- Ga dangling bond (backed by three N) with added H near the interface of SiO2 on the polar faces of Al0.25Ga0.75N, Al<sub>0.25</sub>Ga<sub>0.75</sub>N side of interface 1 with SiO<sub>2</sub> (Al<sub>0.25</sub>Ga<sub>0.75</sub>N(0001), metal polarity), distance 0.5 Å: r2SCAN (remark: one site in one model; a lower structure may be missing; the passivant doesn't stay bonded at the defect; the defect moves or rebonds away from this site; the same calculation in HSE06 missed its lab check) E(+2/0) − E<sub>V</sub>, with E<sub>V</sub> of Al<sub>0.25</sub>Ga<sub>0.75</sub>N 1.34 eV